DFT results

When Cs₂NaAlBr₆ in Fm-3m is calculated with MS0, the enthalpy of formation is -1.70 eV/atom. When BeZn₃Te₃S in Cm is calculated with SCAN (remark: doubtful: it includes the strain energy of another functional's geometry), the enthalpy of formation is -0.57 eV/atom. When CdAt₂ in P4₂/nmc is calculated with r²SCAN+D4+SOC, the enthalpy of formation is -0.42 eV/atom. We ran DFT (r2SCAN) on Al₃PAsSb in P3m1 and found that its enthalpy of formation is -0.49 eV/atom. When Al₂B₄N₃P₃ in C222 is calculated with DFT (PBEsol), the enthalpy of formation is -0.46 eV/atom. When PtTiGa in P6₃/mmc is calculated with DFT (PBEsol), the enthalpy of formation is -0.52 eV/atom. When Hf₂In₂N in R-3m is calculated with DFT (PBEsol), the enthalpy of formation is -0.88 eV/atom. When Mo₂PtNi in Pmmm is calculated with DFT-LDA, the enthalpy of formation is -0.18 eV/atom. When SrRuIrAs₂ in I-4m2 is calculated with hybrid DFT (HSE06), the enthalpy of formation is -0.81 eV/atom. We ran DFT-LDA on BaIn2SnO6 in R3 and found that its enthalpy of formation is -2.15 eV/atom. We ran PBEsol+D3(BJ) on SrCdSn2O6 in R3 (remark: doubtful: it includes the strain energy of another functional's geometry) and found that its enthalpy of formation is -1.99 eV/atom. We ran DFT (PBEsol) on Ba₂PtCu in R3m and found that its enthalpy of formation is -0.41 eV/atom. When Rh₂CuNi₃ in Cmmm is calculated with DFT-LDA (remark: doubtful: it includes the strain energy of another functional's geometry), the enthalpy of formation is 0.15 eV/atom. We ran r²SCAN+rVV10 on InGa₃Al₂P₆ in Pmm2 (remark: doubtful: it includes the strain energy of another functional's geometry) and found that its enthalpy of formation is -0.54 eV/atom. When K₂CdBr₄ in C2/m is calculated with hybrid DFT (HSE06), the enthalpy of formation is -1.54 eV/atom. When Ga2Se5 in I4/m is calculated with rSCAN (remark: doubtful: it includes the strain energy of another functional's geometry), the enthalpy of formation is -0.46 eV/atom. When LaSrMg₄ in F-43m is calculated with DFT (PBEsol), the enthalpy of formation is -0.09 eV/atom. When Fr₂AgBiBr₅Cl in I4mm is calculated with r²SCAN+D3(BJ)-ATM, the enthalpy of formation is -1.48 eV/atom. We ran r²SCAN+rVV10 on KZrAsO₅ in C2/c and found that its enthalpy of formation is -2.50 eV/atom. When NbIr₃ in P6₃/mmc is calculated with DFT (r2SCAN), the enthalpy of formation is -0.68 eV/atom. When ZrNbP₂ in R3m is calculated with hybrid DFT (HSE06), the enthalpy of formation is -1.23 eV/atom. When Sr₂PtSe in P4/mmm is calculated with DFT (PBEsol) (remark: doubtful: two programs disagree under PBEsol), the enthalpy of formation is -1.25 eV/atom. We ran r²SCAN+D3(BJ)-ATM on K₂NbO₃F in I4mm (remark: doubtful: it includes the strain energy of another functional's geometry) and found that its enthalpy of formation is -2.85 eV/atom. We ran vdW-DF2 on Ti₂ZnGa₃ in R-3m and found that its enthalpy of formation is -0.05 eV/atom. Experimentally, SiC (β, cubic, F-43m) has a formation enthalpy of -65.3 kJ/mol (298 K). When SiC in P-4m2 is calculated with hybrid DFT (HSE06) (remark: doubtful: it includes the strain energy of another functional's geometry), the enthalpy of formation is 0.62 eV/atom. We ran MACE-MPA-0 (machine-learned potential) on CaPbTi₂O₆ in Pmm2 and found that its enthalpy of formation is -2.88 eV/atom. We ran AM05 on LaTaNbRu₃ in I4/mmm (remark: doubtful: it includes the strain energy of another functional's geometry) and found that its enthalpy of formation is -0.22 eV/atom. When TiV₂Si₂C₅ in P3m1 is calculated with r²SCAN+SOC, the enthalpy of formation is -0.16 eV/atom. We ran DFT-LDA on Ti₂TaAl₃ in Cmmm and found that its enthalpy of formation is -0.37 eV/atom. When Ba₂Sr₂ZnAu in P-4m2 is calculated with AM05 (remark: doubtful: it includes the strain energy of another functional's geometry), the enthalpy of formation is -0.17 eV/atom. We ran DFT-LDA on Sb₃AsO₄F₄ in P1 (remark: doubtful: it includes the strain energy of another functional's geometry) and found that its enthalpy of formation is -1.96 eV/atom. When Rb₂CaThSe₄ in P2/m is calculated with r²SCAN+D3(BJ)+SOC, the enthalpy of formation is -1.97 eV/atom.